| Compound | Symmetry | Case | Functional | Remark | Result |
|---|---|---|---|---|---|
| cubic MgO | Fm-3m | O knock-on, bonded to 6 Mg, 184-atom cell at 0 K, kicked along [-0.73 -0.14 -1], 37° from pointing at a bonded neighbour, on a line that passes 0.6 Å from the O atom 2.9 Å ahead, one trajectory after a recoil of 27.1 eV | r²SCAN molecular dynamics | - | distance of the struck atom from its site (at 28.47 fs) 2.89 Å; distance of the struck atom from its site (at 42.75 fs) 3.32 Å; distance of the struck atom from its site (at 63.63 fs) 3.26 Å; distance of the struck atom from its site (at 93.4 fs) 2.92 Å; distance of the struck atom from its site (at 138.93 fs) 2.58 Å |
| Si3N4 | - | recoiling N atom, β-Si3N4 structure, on a threefold axis, bonded to 3 Si, 182-atom cell at 0 K, kicked along [-0.73 0.22 0.51 1], 40° from pointing at a bonded neighbour, on a line that passes 0.4 Å from the Si atom 4.3 Å ahead, one trajectory after a recoil of 15.7 eV | r²SCAN molecular dynamics | - | distance of the struck atom from its site (at 25.98 fs) 1.83 Å; distance of the struck atom from its site (at 40.13 fs) 2.00 Å; distance of the struck atom from its site (at 59.14 fs) 2.18 Å; distance of the struck atom from its site (at 88.28 fs) 1.87 Å; distance of the struck atom from its site (at 129.88 fs) 1.51 Å; distance of the struck atom from its site (at 196.11 fs) 1.23 Å |
| cubic ordered Si0.5Ge0.5 | F-43m | Si knock-on, bonded to 4 Ge, 144-atom cell at 0 K, kicked along [0.27 -0.77 1], 48° from pointing at a bonded neighbour, on a line that passes 1.0 Å from the Si atom 3.8 Å ahead, one trajectory after a recoil of 11.9 eV | r²SCAN molecular dynamics | - | distance of the struck atom from its site (at 416.84 fs) 4.54 Å |
| SiC | P63mc | recoiling Si atom, 4H polytype, on one of the polytype's inequivalent sites, bonded to 4 C, 192-atom cell at 0 K, kicked along [0.83 -1 0.17 -0.06], 51° from pointing at a bonded neighbour, on a line that passes 0.6 Å from the C atom 3.6 Å ahead, one trajectory after a recoil of 51.4 eV | r²SCAN molecular dynamics | - | distance of the struck atom from its site (at 36.64 fs) 3.11 Å; distance of the struck atom from its site (at 55.07 fs) 3.48 Å; distance of the struck atom from its site (at 82.13 fs) 3.71 Å; distance of the struck atom from its site (at 123.72 fs) 4.07 Å; distance of the struck atom from its site (at 185.9 fs) 3.84 Å; distance of the struck atom from its site (at 276.83 fs) 3.02 Å |
| SiO2 | - | Si knock-on, α-quartz structure, bonded to 4 O, 180-atom cell at 0 K, kicked about 3° off the line of one of its bonds, away from that neighbour, 66° from pointing at a bonded neighbour, 68° from the c axis, on a line that passes 1.4 Å from the Si atom 4.7 Å ahead, one trajectory after a recoil of 39.1 eV | r²SCAN molecular dynamics | - | distance of the struck atom from its site (at 414.77 fs) 3.71 Å |
| cubic GaAs | F-43m | As knock-on, bonded to 4 Ga, 144-atom cell at 0 K, kicked along [-0.08 -1 -0.75], 33° from pointing at a bonded neighbour, on a line that passes 0.6 Å from the As atom 4.0 Å ahead, one trajectory after a recoil of 24.8 eV | r²SCAN molecular dynamics | - | distance of the struck atom from its site (at 674.97 fs) 4.03 Å; distance of the struck atom from its site (at 1012.47 fs) 4.53 Å |
| hexagonal AlN | P6_3mc | N knock-on, wurtzite structure, bonded to 4 Al, 192-atom cell at 0 K, kicked about 3° off the line of one of its bonds, towards that neighbour, 3° from pointing at a bonded neighbour, 71° from the c axis, on a line that passes 0.1 Å from the Al atom 1.9 Å ahead, one trajectory after a recoil of 39.1 eV | r²SCAN molecular dynamics | - | distance of the struck atom from its site (at 2.42 fs) 0.55 Å; distance of the struck atom from its site (at 3.41 fs) 0.74 Å; distance of the struck atom from its site (at 5.69 fs) 0.95 Å; distance of the struck atom from its site (at 7.99 fs) 0.84 Å; distance of the struck atom from its site (at 12.07 fs) 0.50 Å; distance of the struck atom from its site (at 17.24 fs) 0.33 Å |
| cubic Si | Fd-3m | Si knock-on, bonded to 4 Si, 144-atom cell at 0 K, kicked along [-1 -0.48 0.9], 16° from pointing at a bonded neighbour, on a line that passes 0.7 Å from the Si atom 2.3 Å ahead, one trajectory after a recoil of 14.3 eV | r²SCAN molecular dynamics | - | distance of the struck atom from its site (at 37.01 fs) 1.34 Å; distance of the struck atom from its site (at 54.6 fs) 1.56 Å; distance of the struck atom from its site (at 86.21 fs) 1.76 Å |
| HfO2 | - | recoiling O atom, monoclinic baddeleyite structure, axes a < b < c, β = 99°, bonded to 4 Hf, 192-atom cell at 0 K, kicked about 3° off the line of one of its bonds, towards that neighbour, 3° from pointing at a bonded neighbour, 53° from the c axis, on a line that passes 0.1 Å from the Hf atom 2.1 Å ahead, one trajectory after a recoil of 35.7 eV | r²SCAN molecular dynamics | the pseudopotentials are a few % off in the closest collision | distance of the struck atom from its site (at 312.71 fs) 3.93 Å; distance of the struck atom from its site (at 470.2 fs) 4.35 Å |
| cubic C | Fd-3m | C knock-on, bonded to 4 C, 184-atom cell at 0 K, kicked about 3° off [111], 3° from pointing at a bonded neighbour, on a line that passes 0.1 Å from the C atom 1.5 Å ahead, one trajectory after a recoil of 35.7 eV | r²SCAN molecular dynamics | - | distance of the struck atom from its site (at 23.73 fs) 0.58 Å; distance of the struck atom from its site (at 35.57 fs) 0.61 Å; distance of the struck atom from its site (at 54.54 fs) 0.31 Å; distance of the struck atom from its site (at 81.93 fs) 0.18 Å; distance of the struck atom from its site (at 121.56 fs) 0.06 Å |